Calculations on calcium hydride bromide in P4/nmm, tetragonal with derived from a calculation of effective masses (r2SCAN on HSE06+D3's structure, without spin-orbit coupling) yield a mean intralayer effective mass of holes with the r²SCAN functional of 2.27 m0. Calculations on PbSnI₄ (lead tin iodide) in Pmm2, orthorhombic with derived from a calculation of effective masses (r2SCAN on HSE06+D3's structure, without spin-orbit coupling) yield a mean intralayer effective mass of holes with the r²SCAN functional of 0.49 m0. With derived from a calculation of effective masses (r2SCAN on HSE06+D3's structure, without spin-orbit coupling), we obtain for MoTeBr in P-1 a mean intralayer effective mass of holes with the r²SCAN functional of 1.21 m0. Calculations on copper(I) bromide-IV with derived from a calculation of effective masses (r2SCAN on HSE06+D3's structure, without spin-orbit coupling) yield a mean intralayer effective mass of holes with the r²SCAN functional of 1.44 m0.